Formula & Symmetry & Case & Functional & Result \\
\hline
K₂MgH₄ & I4/mmm & biaxially strained by +3.6% in the (001) plane & PBEsol & lowest optical phonon at the zone centre (negative if imaginary) 102.3 cm⁻¹; mean electronic relative permittivity 3.268; long-wavelength refractive index (mean over directions) 1.808; birefringence (extraordinary less ordinary index) -0.055 \\
Sr5Hg4Al & P4/mmm & - & SevenNet-l3i5 (machine-learned potential) & volume 32.1 Å³/atom \\
AlGaHfMoO₈ & Cm & biaxially strained by -2.4% in the (010) plane & GLLB-SC & calculated band gap 3.32 eV \\
Ti₂CN & P4/mmm & -1.6% uniaxial deformation along [100] & PET-MAD-S 1.6 (machine-learned potential) & lowest optical phonon at the zone centre (negative if imaginary) 248.9 cm⁻¹ \\
ordered Si₀.₂₅Ge₀.₇₅C & P-43m & - & GFN1-xTB (tight binding) & calculated smallest direct gap 2.994 eV \\
Zn4S2SeTe & P3m1 & P3m1 order with 20% unlike pairs & HSE06@PBE & calculated band gap 1.21 eV \\
Ba2PbHfO6 & P4/mmm & - & r2SCAN & volume 15.1 Å³/atom \\
Ru₃AuAlB₇ & Pm & - & PET-MAD-S 1.6 (machine-learned potential) & shear modulus (Hill average) 54.21 GPa; Young's modulus (Hill average) 142.2 GPa \\
CsCl-type PdIn & - & - & MACE-MPA-0 (machine-learned potential) & shear modulus (Hill average) 23.68 GPa; Young's modulus (Hill average) 66.06 GPa; elastic constant C11 116.9 GPa; elastic constant C12 98.40 GPa; elastic constant C44 43.61 GPa; Poisson's ratio (Hill average) 0.395 \\
Ag₅InPO₆ & P312 & - & MACE-MPA-0 (machine-learned potential) & formation energy -0.89 eV/atom \\
In₄B₄As₃Sb₅ & Pmm2 & -1.5% uniaxial deformation along [100] & PBEsol & volume 23.3 Å³/atom \\
HfMoTi2O8 & P422 & - & PBE & density 6.699 g/cm³; mean distance to the nearest neighbour 1.945 Å; lattice constant a 5.020 Å; lattice constant c 4.900 Å; mean distance from the Mo site to its 8 nearest neighbours 2.158 Å \\